Calculated properties

At the DFT-r2SCAN level, MgZn7O8(010) surface (space group No. 8) (top layer MgZn3O4, then Zn4O4, from the bulk band edges) shows an E_vac − E_CBM of 4.4 eV.
At the DFT-r2SCAN level, YPdSi(001) surface (space group No. 59) (top layer Pd, then Si) shows an azimuthally averaged tensile surface stress of 0.5 N/m.
At the DFT-r2SCAN level, iron mononitride(331) surface (space group No. 216) (top layer half a plane of N, then half a plane of Fe and N) shows a workfunction of 5.0 eV.
At the DFT-HSE06 level, La on Ga's site in orthorhombic LaGaO3 (space group Pnma) shows a (+/0) thermodynamic transition level above the valence band edge of 0.61 eV and a (+/0) thermodynamic transition level below the conduction band edge of 4.81 eV.
At the r2SCAN+rVV10 level, TlCaSCl (space group No. 160) shows a minimum Ca–S interatomic distance of 2.78 Å, a minimum Ca–Cl interatomic distance of 2.80 Å and a minimum Tl–S interatomic distance of 2.98 Å.
According to DFT-r2SCAN, a self-trapped hole in GaAl3P4 (space group P-43m) (remark: no self-trapped carrier was found) has a self-trapping energy of 0.00 eV.
According to r2SCAN+rVV10 with HSE06 band edges, In on Ga's site in luzonite-type In3GaAs4 (space group P-43m) (in the growth that favours it most) (remark: Its formation energy is below zero at every Fermi level, so either the crystal takes up this defect in bulk, or a competing phase that would limit it isn't listed) has an E_form at the VBM (q = 0) of -0.12 eV.
According to r2SCAN+U, MgNiO2 (space group No. 141) has a distance to the convex hull of 0.0 meV per atom and a ρ_calc of 5.19 g/cm³.
At the DFT-r2SCAN level, the Al_Si–Ti_Si pair in beta-silicon nitride shows a lowest calculated energy vs. the NN pair (charge -1, separation 3.89 Å) of -0.10 eV.
At the r2SCAN with HSE06 band edges level, the point defect Li_Cd in AgCd2AlO4 (space group No. 121) (remark: further charges may be stable) shows a no. of unpaired electrons for defect charge 0 of 1 and a no. of unpaired electrons for defect charge -1 of 0.00.
According to DFT-r2SCAN, the Lu_Hf–Li_i pair in monoclinic hafnium dioxide (remark: some electrons of Lu_Hf–Li_i(-1) may be the host's own) has a (0/-) thermodynamic transition level above the valence band edge of 4.72 eV.
According to r2SCAN with HSE06 band edges, Zr on Y's site in monoclinic Y2O3 (space group C2/m) (site 4i at 0.47 0 0.19) (remark: further charges may be stable) has a zero-phonon line for hole capture in charge state 0 of 4.61 eV, a Franck–Condon relaxation energy on hole trapping by the 0 charge state of 1.13 eV, a mean energy of the phonons coupled to hole capture by a centre of charge 0 of 61 meV, a lower limit of the Huang-Rhys parameter for hole capture at q = 0 of 18.5, a classical barrier ΔEb for non-radiative hole capture in the 0 charge state of 2.69 eV and a free-to-bound emission peak (radiative hole capture, initial q = 0) of 3.48 eV.
At the r2SCAN with HSE06 band edges level, the point defect Cr_Li in lithium metagermanate (space group No. 36) (at the chemical potential limit most favorable to the defect) (remark: further charges may be stable) shows an E_form at the VBM (q = +3) of -4.85 eV, an E_form at the VBM (q = +2) of -4.31 eV, an E_form at the VBM (q = +1) of -1.54 eV, an E_form at the VBM (q = 0) of 3.12 eV and an E_form at the VBM (q = -1) of 7.32 eV.
According to DFT-HSE06, SrSnS2(001) surface (space group No. 14) (top layer S, then Sn, from the bulk band edges) has an E_vac − E_CBM of 2.6 eV.
At the r2SCAN+rVV10 with HSE06 band edges level, the point defect Se_Hg in cinnabar-type mercuric selenide (at the chemical potential limit most favorable to the defect) (remark: further charges may be stable) shows an energy of defect formation with the Fermi level at the gap centre of 0.76 eV.
According to DFT-r2SCAN, the (312) surface of V4Co5Sb5 (space group I-4) (ending in Co over CoSb, from the bulk band edges) has a VBM depth below vacuum of 4.9 eV.